According to r2SCAN on r2SCAN+rVV10 geometries, a surface Ru atom (bonded to 9 Ru, and to C of the adsorbate; 1.2 Å below the adsorbate-free surface's top heavy atom; one of 3 alike) beside reacted hexafluorobutadiene (split into F (on Ru) and C4F5 (on O and Ru)) on Ru(0001)-p(2×2)-O (θ = 1/4, hcp sites) (θ = 0.99 nm⁻²) (remark: other products may be lower) has a ground-state partial charge on Ru from Bader analysis of 0.12 e, a Bader charge on Ru in the core-hole state, including the charge of the hole of -0.21 e and a spread of initial-state Ru 3d5/2 binding-energy shifts over like sites (maximum minus minimum) of 0.06 eV.
According to r2SCAN on r2SCAN+rVV10 geometries, a surface Ru atom (bonded to 6 Al and 4 Ru, and to I of the adsorbate; level with the adsorbate-free surface's top heavy atom; one of 6 alike) beside reacted TiI4 (split into I3Ti (on Al and Ru) and I (on Al and Ru)) on clean RuAl(110) (θ = 1.00 nm⁻²) (remark: other products may be lower) has a ground-state partial charge on Ru from Bader analysis of -1.68 e, a Bader charge on Ru in the core-hole state, including the charge of the hole of -1.54 e and a spread of initial-state Ru 3d5/2 binding-energy shifts over like sites (maximum minus minimum) of 0.08 eV.